When Co substituting for Pd in pyrite-type PdN2 in Pa-3 (1 in 16) is calculated with r²SCAN+rVV10 (remark: doubtful), the substitution energy is -0.24 eV.